Compound & Method & Remark & log₁₀ of the tunnelling current density J$_{t}$ at the breakdown voltage [A/cm²] \\
\hline
20 µm of 2H-C, doped to 4e15 cm⁻³ & VASP (mBJ) & an upper limit & -20 \\
3C-BN (thickness 10 µm, doping 1e16 cm⁻³) & Band-to-band tunnelling model with HSE06 gap and PBE momentum matrix elements & an upper limit & -20 \\
0.9-µm-thick Ga$_{2}$AsP layer doped at 1 × 10¹⁵ cm⁻³ & VASP (mBJ) & an upper limit & -20 \\
cubic (3C) BP layer with a thickness of 10 µm and a doping density of 7 × 10¹⁵ cm⁻³ & VASP (PBE) & an upper limit & -20 \\
1.15-µm-thick Al$_{3}$InP$_{4}$ layer doped at 1 × 10¹⁵ cm⁻³ & VASP (PBE) & an upper limit & -20 \\
0.6-µm-thick Al$_{3}$InAs$_{4}$ layer doped at 2 × 10¹⁵ cm⁻³ & VASP (mBJ) & an upper limit & -20 \\
20 µm of 3C-SiC, doped to 2e15 cm⁻³ & VASP (PBE) & an upper limit & -20 \\
1.5-µm-thick AlGaAsP layer doped at 1 × 10¹⁵ cm⁻³ & VASP (PBE) & an upper limit & -20 \\
1-µm-thick GaAs layer doped at 1 × 10¹⁵ cm⁻³ & band-to-band tunnelling in the simulated diode, from HSE06-matched PBE bands & - & -13.4 \\
cubic (3C) BN layer with a thickness of 20 µm and a doping density of 6 × 10¹⁵ cm⁻³ & VASP (PBE) & an upper limit & -20 \\